Simulation summary

PBEsol gives Na substituting for Ca in Ca2Ir3O8 (R-3m) (1 in 4) a density of states N(E) averaged over approximately E$_F$ ± 0.4 eV of 0.609 states/eV per atom.

rVV10 gives trigonal TaTi$_2$SnSe$_8$ (P3m1, trigonal) a density of states N(E) averaged over approximately E$_F$ ± 0.4 eV of 0.422 states/eV per atom, a Hill-averaged shear modulus G$_H$ of 21.61 GPa, a Hill Young's modulus E$_H$ of 54.55 GPa, an elastic tensor component C$_{11}$ of 109.6 GPa, an elastic tensor component C$_{12}$ of 28.54 GPa and an elastic tensor component C$_{13}$ of 15.54 GPa.